With DFT (PBEsol), we obtain for trigonal SnTiTe (P3m1) a mean atomic volume of 22.8 Å3/atom.

Calculations on monoclinic PtSTe (Cm) (Pm ordered phase, 50% dissimilar pairs) with PBE+D3(BJ) yield an electronic DOS in a window of about ±0.4 eV centered on the Fermi energy of 0.267 states/eV per atom and an energy relative to the ordered P21/m structure of -20.16 meV per atom.

Calculations on rhombohedral ordered AlIn₀.₅Ga₀.₅O₃ (R3) (uniaxial [112̄0] strain of +1.6%) with GLLB-SC (remark: doubtful) yield a harmonic average of the effective mass of holes over crystal directions of 2.120 m₀.

With DFT (PBEsol), we obtain for monoclinic SnInAg₇Au (Pm) (uniaxial [001] strain of +1.6%) a mean atomic volume of 18.2 Å3/atom.

Calculations on monoclinic ordered Ge₀.₇₅Si₀.₂₅ (Cm) (+2.25% shear, axes [001] and [010]) with DFT (PBE) yield an energy relative to the unstrained structure of 2.215 meV per atom and a shear stress σ_s of 1.378 GPa.

With DFT (PBEsol), we obtain for orthorhombic WNbO₄ (Cmmm) (uniaxial strain ∥ [010]: +1.6%, transverse dimensions constant) an electronic DOS in a window of about ±0.2 eV centered on the Fermi energy of 0.484 states/eV per atom, an energy relative to the unstrained structure of 4.955 meV per atom and a uniaxial tensile stress (negative in compression) of 9.143 GPa.

Calculations on orthorhombic Ag₇Pd (Pmm2) with MACE-MPA-0 (machine-learned potential) yield a ΔE_f of -0.02 eV atom⁻¹.

Calculations on rhombohedral Pb₃Ru₄Si (R3) with DFT (PBEsol) yield a ΔE_f of 0.31 eV atom⁻¹.

With DFT (r2SCAN), we obtain for tetragonal Mo₂NbHf₂C₅ (I4/mmm) (lattice fixed to that of Ta₂NbMo₂C₅) an electronic DOS in a window of about ±0.2 eV centered on the Fermi energy of 0.358 states/eV per atom.

With MACE-MPA-0 (machine-learned potential), we obtain for monoclinic IrPdSi₂ (P2₁/m) a ΔE_f of -0.65 eV atom⁻¹.

Calculations on orthorhombic CoCuRuTa (Pmmm) (under an applied pressure of 7.5 GPa) with vdW-DF-cx yield a magnetic moment of 0.06 μB/atom.

Calculations on monoclinic ordered In₀.₂₅Ga₀.₅Al₀.₂₅As (Pm) (lattice fixed to that of InGa₂AlP₄) with mBJ yield a theoretical electronic band gap of 1.50 eV.